DFT results

Formula  Symmetry  measured  Method  Remark  Magnetic moment [Bohr magnetons per atom]
NaCuTiS3  Pnma  -  r²SCAN+rVV10  -  0.00
hexagonal Ti2Ge  P-62m, No. 189  -  DFT (PBEsol)  -  0.00
zircon-type NdCrO4  -  -  PBE0  4f moments left out  0.00
monoclinic DySCl  P21/c, No. 14  -  r²SCAN+rVV10  4f moments left out  0.00
monoclinic Cu2ZnGeTe2S2  C2, No. 5  -  HSE06 hybrid DFT  -  0.00
monoclinic Li2Ti6O13  C2/m, No. 12  -  r2SCAN meta-GGA  -  0.00
cubic MnGa4  Im-3m, No. 229  -  r2SCAN meta-GGA  -  0.00
trigonal CuScS2  P3m1, No. 156  -  DFT (PBEsol)  -  0.00
cubic pyrochlore Y2Ge2O7  -  -  r2SCAN meta-GGA  -  0.00
tetragonal Ba24Si7O36(AsO4)  I-4m2, No. 119  -  r²SCAN0  the magnetic order is undecided  0.01
triclinic Ca16Cr15VO48  P-1, No. 2  -  r²SCAN+U  the magnetic order is undecided  0.04
monoclinic Ba3Si2As4  C2/c, No. 15  -  r²SCAN+rVV10  -  0.00
tetragonal Lu2Be2GeO7  P-421m, No. 113  -  r2SCAN meta-GGA  -  0.00
tetragonal GdHfGe  P4/nmm, No. 129  -  r2SCAN meta-GGA  -  0.16
hexagonal CaPt4In6  P-6m2, No. 187  -  r2SCAN meta-GGA  -  0.00
TaNb2C3  C2/m  -  DFT (PBEsol)  -  0.00
AlB2-type MnB2  -  saturation moment per atom 0.0833 μB (AlB2 type, bulk magnetic measurements)  r2SCAN meta-GGA  -  0.00
CuIn3Sb2Te2  Cm  -  r²SCAN+rVV10  -  0.00
cubic ordered Hf0.5Ti0.5W2  F-43m, No. 216  -  DFT (PBEsol)  -  0.00
tetragonal BeAl2SiN4  I-42m, No. 121  -  r²SCAN+rVV10  -  0.00
PrRu4As12  Im-3  -  r2SCAN meta-GGA  4f moments left out  0.00
tetragonal LiAg7Au8F32  I422, No. 97  -  PBE0  -  0.00
rhombohedral Au7Sn2  R-3m, No. 166  -  r2SCAN meta-GGA  -  0.00
Zr3GaC  Cmcm  -  r2SCAN meta-GGA  -  0.00
monoclinic Re7Co3  P21, No. 4  -  r2SCAN meta-GGA  the magnetic order is undecided  0.26
monoclinic ordered MgSnAs0.5P1.5  C2, No. 5  -  r2SCAN meta-GGA  -  0.00
monoclinic ZrSe15O32  Cm, No. 8  -  HSE06+D3  -  0.00
cubic PdIn  Pm-3m, No. 221  -  DFT (PBEsol)  -  0.00
monoclinic K3Al2As3  P21/m, No. 11  -  r2SCAN meta-GGA  -  0.00
orthorhombic Ba11Bi10  Immm, No. 71  -  r²SCAN+rVV10  -  0.00
triclinic Tc4Fe3Ga2  P-1, No. 2  -  r2SCAN meta-GGA  -  0.00
orthorhombic Y3O4Br  Cmcm, No. 63  -  r2SCAN meta-GGA  -  0.00